DFT results

1T-SnSe2 (P-3m1), shear strain of +2.25% between the [11-20] and [1-100] directions; PBE+D3(BJ) (remark: doubtful: the gap is so narrow that the bands may be inverted); harmonic mean of the directional hole effective masses: 0.607 m₀
ordered W0.75Mo0.25Se2 (Pmm2), +2.4% strain applied along the [010] axis; GFN1-xTB (tight binding) (remark: doubtful); harmonic mean of the directional hole effective masses: 1.161 m₀
ScGaAl2O6 (R3); RPBE (remark: doubtful); harmonic mean of the directional hole effective masses: 4.445 m₀
CdHg2Zn3S6 (Cm); DFT-PBEsol; harmonic mean of the directional hole effective masses: 0.273 m₀
β-Si3N4 (P6_3/m); revPBE; harmonic mean of the directional hole effective masses: 1.046 m₀
phenacite-type Ge3N4, +2.25% strain applied along the [1-100] axis; DFT-PBEsol (remark: doubtful); harmonic mean of the directional hole effective masses: 4.760 m₀
Pb4Sb2S5Te2 (R-3m); r²SCAN+rVV10; harmonic mean of the directional hole effective masses: 0.136 m₀
α-quartz SiO2 (P3_121); r²SCAN+rVV10 (remark: doubtful); harmonic mean of the directional hole effective masses: 3.485 m₀
Hf2N2S (P63/mmc); DFT (LDA); harmonic mean of the directional hole effective masses: 0.426 m₀
MgCdZn2O4 (Amm2), +1.2% biaxial strain in the (001) plane; PBEsol+D3(BJ); harmonic mean of the directional hole effective masses: 0.466 m₀
ordered Na0.25Li1.75O (Cm); revTPSS (remark: doubtful); harmonic mean of the directional hole effective masses: 3.040 m₀
NaLiNb2Se6 (R3); DFT-PBE; harmonic mean of the directional hole effective masses: 0.672 m₀
In2Al3NP4 (Cm), under biaxial strain of +1% in the (010) plane; DFT-PBEsol; harmonic mean of the directional hole effective masses: 0.418 m₀; total energy per atom referenced to zero strain: 2.159 meV atom⁻¹; average of the two in-plane principal stresses (tension taken as positive): 1.789 GPa
HfSn5N8 (I-4); DFT-PBE; harmonic mean of the directional hole effective masses: 0.428 m₀
GaAl2N3 (C222), under biaxial strain of +2% in the (100) plane; DFT (r2SCAN); harmonic mean of the directional hole effective masses: 0.603 m₀; total energy per atom referenced to zero strain: 7.453 meV atom⁻¹; average of the two in-plane principal stresses (tension taken as positive): 5.439 GPa
CsSnI2Br (Imma), C2/m order; DFT-PBE; harmonic mean of the directional hole effective masses: 0.063 m₀; Hill-averaged shear modulus G_H: 8.18 GPa; E_Hill: 21.02 GPa; max. Γ phonon freq. (computed cell): 124.1 cm⁻¹; Poisson's ratio (Hill): 0.285; polycrystalline longitudinal sound velocity: 2.577 km/s
ordered Mo0.5W0.5Te2 (P-6m2); GLLB-SC; harmonic mean of the directional hole effective masses: 0.526 m₀
KNaPt4Se3S3 (Cm), (001)-plane biaxial strain: +1.6%, cell clamped out of plane; DFT-PBE (remark: doubtful); harmonic mean of the directional hole effective masses: 1.269 m₀
Al8Se5S3 (Cm); r²SCAN+rVV10; harmonic mean of the directional hole effective masses: 0.584 m₀
delafossite ScCuO2 (R-3m); r²SCAN+D3(BJ) (remark: doubtful); harmonic mean of the directional hole effective masses: 0.952 m₀
CrAl3O6 (R3), 6 GPa; DFT-PBE (remark: doubtful); harmonic mean of the directional hole effective masses: 5.762 m₀
ScLuAl2O6 (I-42m); DFT-PBE; harmonic mean of the directional hole effective masses: 1.115 m₀
chalcopyrite CdSiAs2 (I-42d), under biaxial strain of +1.5% in the (001) plane; DFT-PBE (remark: doubtful: the gap is so narrow that the bands may be inverted); harmonic mean of the directional hole effective masses: 0.055 m₀
SiGe3N4O2 (P1), -1.6% uniaxial strain along [010]; PBE+D3(BJ) (remark: doubtful); harmonic mean of the directional hole effective masses: 2.788 m₀